We ran HSE06 on Cl on O's site in amorphous In-Ga-Zn oxide (In:Ga:Zn = 3:1:1) (at an O site originally bonded to Zn at 1.96 Å, Zn at 2.06 Å, In at 2.08 Å, Zn at 2.14 Å, Fermi level at the conduction band minimum, against ½Cl2 and ½O2) (remark: a learned potential made the glass; not checked against measurements; one site in one model) and found that its formation energy in charge state +1 is 0.96 eV.
We ran transition-state theory on ωB97M-V//r2SCAN+rVV10 on the reaction Ru(tmm)(CO)3 → Ru(tmm)(CO)2* + CO (Ru(tmm)(CO)3 = tricarbonyl(trimethylenemethane)ruthenium) at a full inhibitor layer of acetic acid (bound by AcOH + OH* → C2H3O2* + H2O; 3.4 per nm²), less one molecule per cell, on a-SiO$_2$ with a surface OH coverage of 4.1 per nm² (surface cell area 1.45 nm², p = 10 Pa) (remark: not checked against measurements; one patch of a glass that a learned potential made; the slab has a lower form; with estimated vibrations) and found that its log10 of the rate constant from the adsorbed state in s⁻¹ at 250 °C is -3.7.
We ran scalar-relativistic ωB97M-V on an isolated pair of neutral Nb and Ru atoms (lowest electronic state found, classical scattering by the repulsive part of the potential, by centre-of-mass energy) (remark: not checked against measurements) and found that its MTCS at 100 eV is 4.34 Å², its MTCS at 300 eV is 2.96 Å², its MTCS at 1000 eV is 1.75 Å² and its MTCS at 3000 eV is 0.929 Å².
When an O atom (neighbours In at 2.04 Å (which has 6 O), In at 2.09 Å (5 O), In at 2.13 Å (6 O); 3.0 Å from the defect) at an O vacancy (charge +1; the missing O was bonded to 1 In and 2 Ga; nearest metals Ga at 1.7 Å, Ga at 2.2 Å, In at 2.2 Å, In at 3.2 Å and Ga at 3.2 Å) in amorphous In-Ga oxide (In:Ga = 3:1) is calculated with r²SCAN (remark: not checked against measurements; a learned potential made the glass; this form is never the stable one in HSE06), the ¹⁷O Fermi contact term is -29.3 MHz, the principal ¹⁷O HFCC (smallest in magnitude) is -20.0 MHz, the intermediate-magnitude ¹⁷O A-tensor principal component is -20.2 MHz and the largest-magnitude principal value of the ¹⁷O hyperfine tensor is -47.7 MHz.
When the gas-phase silylation reaction TiF$_4$ + Si$_2$H$_6$ → Ti(SiH$_3$)F$_3$ + SiH$_3$F is calculated with transition-state theory with Eckart tunneling on ωB97M-V//ωB97X-D3(BJ) (remark: not checked against measurements), the log10 of the high-pressure-limit rate constant (cm³ molecule⁻¹ s⁻¹) at 100 °C is -35.9, the log10 of the high-pressure-limit rate constant (cm³ molecule⁻¹ s⁻¹) at 200 °C is -31.2, the log10 of the high-pressure-limit rate constant (cm³ molecule⁻¹ s⁻¹) at 300 °C is -28.1 and the log10 of the high-pressure-limit rate constant (cm³ molecule⁻¹ s⁻¹) at 400 °C is -25.9.
When gaseous Ir(PH3)⁺ (triplet, cation of: (phosphine)iridium) is calculated with r2SCAN-D4//ωB97X-D3(BJ) (remark: the singlet is spin-contaminated, so the true gap is probably about twice this), the triplet-to-singlet electronic energy change is 0.24 eV.
We ran r2SCAN+rVV10 on wurtzite AlN with Lu on 33.3% of the cation sites (stress-free, one quasi-random Al32Lu16N48 cell) (remark: this method missed its lab check) and found that its kt² is 16.0 %.
We ran PBEsol ΔSCF on HSE06 geometries on a Si atom (bonded to 3 Si at 2.31 to 2.37 Å; 0.0 Å from the defect's centre; 0.7 Å into the Si from the interface) at a Si dangling bond (backed by three Si, a centre of the Pb family) (charge -1; 0.7 Å into the Si from the interface) in a stack of SiO$_2$/Si(001) interface at a compressive biaxial strain of 1.5% (remark: atoms' shifts narrowly missed their lab check; one small model of the interface; the frozen core made Si's shifts 12% too large in test molecules) and found that its Si 2p BE shift (zero at the mean line inside defect-free Si) is -1.28 eV, its initial-state term of the Si 2p XPS chemical shift, measured from the mean peak position within the Si layer of the defect-free model is -1.34 eV and its final-state component of the Si 2p CLS (vs. defect-free Si interior average) is 0.06 eV.
When AlN in the flat-layer P6_3/mmc-type hexagonal structure (planarity imposed), 16.7% of cation sites occupied by B (Al$_{40}$B$_8$N$_{48}$ SQS supercell, one configuration, coherent with wurtzite (0001) at -3% biaxial strain) is calculated with LDA (remark: not checked against measurements), the a-axis lattice parameter is 2.912 Å and the c is 5.207 Å.
We ran r²SCAN on an O atom (bonded to 1 In, 2 Ga and 1 Zn; 3.76 Å from the defect) at an O vacancy holding one H (charge +1; as H on metal; the missing O was bonded to 1 Ga and 3 Zn; nearest metals Ga at 1.9 Å, Zn at 2.1 Å, Zn at 2.7 Å, Zn at 3.3 Å and Zn at 3.4 Å) in amorphous InGaZnO4 of low density (5.53 g/cm³) (remark: such values missed their lab check; a learned potential made the glass) and found that its NQCC C_Q for ¹⁷O is -2.84 MHz and its EFG tensor asymmetry is 0.59.
We ran transition-state theory on HSE06-D3(BJ)//r2SCAN+rVV10 on the reaction N2H4(g) → N2H3* + H* (dissociative adsorption; N2H3 goes to the Ga rest atom and H to the Ga adatom) at an adatom and the nearest rest atom (bare Ga and bare Ga) on clean GaN(0001)-2×2 with Ga adatoms (1.05 nm² cell) (remark: r2SCAN+rVV10 missed its lab check on barriers) and found that its log10 of the rate constant in s⁻¹ from the adsorbed state at 700 °C is 8.0, its log10 of the rate constant in s⁻¹ from the adsorbed state at 900 °C is 9.0 and its log10 of the rate constant in s⁻¹ from the adsorbed state at 1100 °C is 9.7.
We ran r2SCAN+rVV10 on the reaction Ni* + F* + Hhfac(g) → Ni(hfac)* + HF(g) at a top Ni atom (originally bonded to 5 F) on (110)-oriented NiF$_2$ surface (in-plane supercell area: 1.20 nm2) (remark: not checked against measurements) and found that its energy change on ligand uptake is -1.00 eV.
When a freestanding (001)-oriented tetragonal Hf$_{0.5}$Zr$_{0.5}$O$_2$ (P42/nmc) thin film with a thickness of 4 cation layers (Miller indices referred to a 3.6 × 3.6 × 5.2 Å cell, alternating Hf and Zr planes, 2 O each replaced by 2 F per surface per 26 Å² cell) is calculated with LDA on r2SCAN+rVV10 geometries (remark: not checked against measurements), the bulk energy of the parent phase with respect to monoclinic P21/c bulk is 84.5 meV per cation.
We ran rev-vdW-DF2 on CH$_3$NCH$_2$* → CH$_3$NCH* + H* on the Mo/Si-terminated (110) surface of tetragonal MoSi$_2$ (remark: not checked against measurements) and found that its reaction energy relative to isolated adsorbed species, without coadsorbate interactions is -0.08 eV.
When $\mathrm{v_{C}}$ in cubic C in No. 227 (charge state -2, S = 1, approximately C_3v symmetry) is calculated with HSE06 (remark: such values missed their lab check; not corrected for spin contamination), the electron spin dipole-dipole part of the fine-structure parameter D is 3396 MHz and the magnitude of the transverse zero-field splitting from dipolar spin-spin coupling alone is 0.00 MHz.
When the gas-phase dissociation CH3CHF2 → CHF2CH2 + H (parent molecule: 1,1-difluoroethane) is calculated with r2SCAN-D4//ωB97X-D3(BJ) (remark: not checked against measurements), the BDE(0 K) is 4.22 eV.
When the $\mathrm{Si_{N}}$-$\mathrm{v_{N}}$ associate in beta-Si$_3$N$_4$ (charge -1, spin 1/2, on the N site with 3 Si at a mean 1.74 Å and the N site with 3 Si at a mean 1.74 Å, about C1 symmetry, nucleus: N with 3 Si at 1.71 to 1.77 Å, 4.65 Å from the atom with the most spin) is calculated with HSE06 (remark: this charge is never the stable one), the principal component of A(¹⁴N) with the smallest absolute value is 7.62 MHz, the principal component of A(¹⁴N) with the second-largest magnitude is 7.70 MHz, the largest-magnitude principal value of the ¹⁴N hyperfine tensor is 13.6 MHz and the core polarisation term of the ¹⁴N isotropic HFCC is -1.77 MHz.
We ran ωB97M(2)//PBE0-D3(BJ) on the gas-phase reaction Al(C2H5)3 → AlH(C2H5)2 + C2H4 (remark: the same calculation in ωB97M-V missed its lab check on main-group barriers) and found that its one-step enthalpy of activation, 298 K is 128.4 kJ/mol.
We ran HSE06 on r2SCAN geometries on P-doped 4H-SiC (P6₃mc, 1.56% of C sites substituted, 7.6×10²⁰ cm⁻³) (ordered array of neutral impurities on hexagonal (h) sites, 4 nearest-neighbor Si, pure host's r2SCAN lattice, local symmetry 3m, spin-orbit coupling neglected) (remark: not checked against measurements; another form is close in energy, and other methods may prefer it) and found that its Fermi level referenced to the CBM in the charged, jellium-compensated undoped cell with as many conduction electrons is 0.291 eV.
When nitrogen vacancy near the interface of (1-100)-oriented GaN with SiO$_2$ (in GaN, 4.4 Å from interface 2, bonded to 4 Ga atoms) is calculated with TASK (remark: one site in one model; one charge is only metastable; the same calculation in HSE06 missed its lab check), the +3/+2 CTL relative to the GaN VBM is -0.05 eV, the +3/+1 CTL relative to the GaN VBM is -0.11 eV and the +2/+1 CTL relative to the GaN VBM is -0.17 eV.
When cubic Li$_2$RhGa in No. 216 (structure optimized with r2SCAN) is calculated with LAK + Boltzmann transport with a constant mean free path (remark: the same calculation in r2SCAN missed its lab check; the mean Hall coefficient's sign depends on the scattering that is assumed), the low-field ordinary Hall constant at 295 K (positive if hole-like) is -0.265 ×10⁻¹⁰ m³/C.
When Cl$_2$ adsorbed on silicon (100)-(2×1) with one OH and one H on every dimer, the OH groups lined up on the same side of the row (molecular adsorbate, areal density 0.85 nm⁻²) is calculated with ωB97M-V//r2SCAN+rVV10 (remark: not checked against measurements; at best metastable, as a reacted form is lower in r2SCAN+rVV10), the binding energy to the surface (negative if bound) is -0.30 eV.
When Al(C2H5)F2 adsorbed on Al/Ir-terminated IrAl(110) is calculated with rev-vdW-DF2, the ΔZPE of adsorption is 0.02 eV, the Bader charge on the adsorbate (net) is -0.29 e, the adsorption-induced work function change at a coverage of one adsorbate per 1.02 nm² is -0.09 eV and the highest harmonic wavenumber of the adsorbate is 2979 1/cm.
We ran RPBE + dilute-defect thermodynamics on $\mathrm{v_{Al}}$ in orthorhombic Al$_6$Re in No. 63 (site symmetry m.., multiplicity 8) (remark: the same calculation in r2SCAN missed its lab check on diffusion in compounds) and found that its effective defect formation energy E$_f$,eff from the local Arrhenius slope of concentration at 300 °C, stoichiometric compound is 1.09 eV, its Arrhenius formation energy at 300 °C in Al-rich material (0.2 at.% excess Al) is 1.25 eV and its Arrhenius formation energy at 300 °C in Re-rich material (0.2 at.% excess Re) is 0.82 eV.
When o-ScRuSi is calculated with LAK (remark: not checked against measurements), the S$_F$, summed over both spins is 22.4 Å⁻², the v$_F$ (Fermi-surface average) is 3.02 ×10⁵ m/s and the DOS at E$_F$ is 0.826 states/(eV atom).
We ran ωB97M-V//ωB97X-D3(BJ) on the gas-phase dissociative ionization e⁻ + GeH3Br → GeH3 + Br⁺ + 2 e⁻ (remark: not checked against measurements) and found that its thermochemical reaction threshold ΔE(0 K) is 15.13 eV.
We ran LDA on r2SCAN+rVV10 geometries on a slab model of the orthorhombic Pca21 ZrO$_2$ (011) surface (free-standing, 8 cation layers) (bulk P along [001], HCl surface density of 3 per 38 Å² on each of the two faces) (remark: not checked against measurements) and found that its bulk energy of the parent phase with respect to monoclinic P21/c bulk is 40.1 meV per cation.
We ran ωB97M-V//ωB97X-D3(BJ) on the gas-phase dissociation Ta(NtBu)(NEtMe)2⁺ (rearranged) → Ta(NEtMe)2⁺ (rearranged) + NtBu (remark: not checked against measurements; a ground state's spin is unsure) and found that its dissociation energy D_0 is 5.70 eV.
We ran r2SCAN+rVV10 on a free-standing (001) film of 6 cation layers cut from β (C2/m) Ga2O3 (indexed on a 12.2 × 3.0 × 5.8 Å cell, 2×1 cell, with 2 HF taken up on each face per 37 Å² cell) (remark: not checked against measurements) and found that its average bond length of surface F bonded to 1 cation is 1.78 Å, its mean q$_{Bader}$ of surface F bound to 1 cation is -0.74 e, its mean cation–O bond length for 3-coordinate O at the surface is 1.86 Å, its mean Bader charge q$_B$ of μ_3-O at the surface is -1.28 e, its mean cation–O bond length for 4-coordinate O at the surface is 2.01 Å and its mean Bader charge q$_B$ of μ_4-O at the surface is -1.32 e.
When interstitial-type H defect near the boundary of non-crystalline Al$_2$O$_3$ on non-crystalline In$_3$GaZn$_2$O$_8$ (site in a-Al$_2$O$_3$ at 3.2 Å from interface no. 1, bound to 1 O in the +1 state and to 2 Al plus 1 Zn in the -1 state) is calculated with HSE06 (remark: one site in one model; a metastable level; its depth differs with its charge; this method missed its lab check; includes rebonding), the vertical charge transition level above the VBM of amorphous In$_3$GaZn$_2$O$_8$ (charge -1 → 0) is 0.53 eV, the E$_{relax}$ after vertical transition (-1 → 0) is 1.70 eV and the ΔQ (0/-1) is 8.5 amu^½ Å.
We ran RPBE + dilute-defect thermodynamics on hexagonal TaSi$_2$ in No. 180 (0.2 at% Si above stoichiometry) (remark: the same calculation in r2SCAN missed its lab check on diffusion in compounds) and found that its Q$_{eff}$ (Si vacancy, ∥ c, 300 °C), formation plus migration is 3.47 eV, its effective activation energy for diffusion along c via the Ta antisite-vacancy pair at 300 °C (formation + migration) is 8.69 eV and its E$_a$,eff for Si_i-mediated diffusion along [001] at 300 °C (formation + migration) is 3.61 eV.
When rutile-phase TiO$_2$ ((100) film at +2% biaxial strain, space group Pnn2) is calculated with PBEsol (remark: not checked against measurements), the ΔE$_{strain}$ relative to the unstrained structure is 22.7 meV per formula unit and the average in-plane normal stress (positive in tension) is 5.5 GPa.